Calculated properties

Re4S3Se3Te2 (space group Pm) by PBE+D3(BJ) => atomic volume 19.9 Å³ per atom